Computed values

PBEsol gives FeAuSb4 [P2/m] an elastic-constant Debye temperature TD of 262.9 K. AM05 gives Nb substituting for Ga in Ga2S2Te [I41md] (1 in 16) a calculated electronic gap between occupied and empty levels of 0.518 eV. HSE06+D3 gives a 2D slab of ZrTeS4 [C2/m] (3 layers) a calculated VBM–CBM gap of 1.6 eV. vdW-DF-cx gives P incorporated on the C sublattice in Mg2Ti4CN [P-3m1] (1 in 4) (remark: doubtful: it includes the strain energy of another functional's geometry) a substitution energy of 0.8 eV. PBEsol gives a neutral vacant Hf site (next to 3 Co, 1 Ni and 6 Si) in Hf3Co2NiSi3 [P3m1] (36-atom cell, from the pure elements) a ΔEf of 2.6 eV. SevenNet-0 (machine-learned potential) predicts that a neutral vacant P site in CaCo4P2 [P42/mnm] (28-atom cell, from the pure elements) has a ΔEf of 3.7 eV. PBEsol+DMFT gives V6IrGa [Pm-3] a maximum dynamically screened moment of a d shell in the paramagnetic state of 0.227 μ_B and a largest equal-time local magnetic moment of any d shell of 1.879 μ_B. PBEsol predicts that the CrMn2Co(110) surface [P4/mmm] (8.1 Å film) (remark: doubtful) has an electron work function of 4.9 eV. HSE06 gives Y4AgIn [P4/mmm] a calculated VBM–CBM gap of 0.0 eV. HSE03 predicts that a neutral vacant Pt site (next to 2 Ag and 10 Pt) in Pt13Ag3 [P-6m2] (48-atom cell) has a density of states within about 0.4 eV of the Fermi energy of 0.801 states/eV per atom. r²SCAN predicts that ScRhNiZn [F-43m] has a density of states within about 0.4 eV of the Fermi energy of 0.454 states/eV per atom. PBEsol gives Ga incorporated on the Al sublattice in Zr6InAl [Pm-3] (1 in 4) a substitution energy of -0.3 eV. PBEsol gives a neutral Cd-on-Te antisite (site 2 of 4) in Cd2STe [R3m] (48-atom cell, from the pure elements) (remark: doubtful) a ΔEf of 2.7 eV. LDA gives S incorporated on the C sublattice in Ge2SiC [R3m] (25% S) a density of states within about 0.4 eV of the Fermi energy of 0.194 states/eV per atom. LAK gives Mg7TiH16 [Fm-3m] (remark: doubtful) a near-EF spin polarization of -43.41 %. r²SCAN predicts that CoPt2Pd [P4/mmm] has a calculated VBM–CBM gap of 0.0 eV. PBEsol gives As incorporated on the Sb sublattice in A15 V3Sb [Pm-3n] (1 in 8) a density of states within about 0.4 eV of the Fermi energy of 0.838 states/eV per atom. PBEsol gives P incorporated on the Ti sublattice in CaTi2O4 [Cmcm] (8.33% P) a density of states within about 0.4 eV of the Fermi energy of 0.416 states/eV per atom. LDA gives the Mg2Zn2Al(100) surface [P4/mbm] (16.5 Å film) an electron work function of 3.9 eV. RS-DDH predicts that a neutral F interstitial defect in CuGaSiO4 [I212121] (28-atom cell) has a calculated electronic gap between occupied and empty levels of 1.283 eV, a M_tot per cell of 1 μ_B and a largest on-site spin moment of 0.427 μ_B. LDA gives the (11-20) surface of RbBrF6 [R-3m] (3.9 Å film) (remark: doubtful: it includes the strain energy of another functional's geometry) a γ_surf of 0.1 J/m². r²SCAN predicts that the HfSbTe(100) surface [Immm] (5.8 Å film) (remark: doubtful) has a density of states within about 0.2 eV of the Fermi energy of 0.367 states/eV per atom. PBEsol gives Au incorporated on the Ag sublattice in MgLaAg2 [P63/mmc] (1 in 16) a density of states within about 0.4 eV of the Fermi energy of 0.704 states/eV per atom. PBEsol predicts that Ti4Rh3Co [P4/mmm] has a density of states within about 0.4 eV of the Fermi energy of 1.114 states/eV per atom and a largest on-site spin moment of 0.760 μ_B. r2SCAN+SOC gives a neutral vacant Ta site in Ti5TaIn4 [P4/mmm] (40-atom cell, from the pure elements) (remark: doubtful: it includes the strain energy of another functional's geometry) a ΔEf of 2.5 eV. PET-MAD-S 1.6 (machine-learned potential) predicts that Ca6MoWO12 [R-3] has an elastic-constant Debye temperature TD of 466.1 K. HSE06 predicts that a neutral Y vacancy in InYAl2N4 [P3m1] (under +3% of biaxial strain in the (0001) plane (on the ordered crystal's own axes), 32-atom cell) (remark: doubtful) has a calculated widest DOS gap near the Fermi level EF of 0.770 eV and a M_tot per cell of 3 μ_B. HSE06 gives a neutral Ba-on-Sr antisite in Ba2SrAg2 [P4/mbm] (30-atom cell, from the pure elements) (remark: doubtful: it includes the strain energy of another functional's geometry) a ΔEf of 0.1 eV. rigid-ion Morse (force field) gives SiGeO4 [Cmmm] a mean atomic volume of 9 Å^3/atom. PBEsol gives a neutral vacant Ga site (site 4 of 6) in Ga6AlP6As [R3m] (42-atom cell) a calculated electronic gap between occupied and empty levels of 0.000 eV. r2SCAN+rVV10 predicts that Ni3In [Pm-3m] has a density of states within about 0.4 eV of the Fermi energy of 0.724 states/eV per atom, a near-EF spin polarization of -53.15 % and a largest on-site spin moment of 0.353 μ_B. PET-MAD-S 1.6 (machine-learned potential) gives VSiGe [P3212] an enthalpy of formation of -0.3 eV per atom.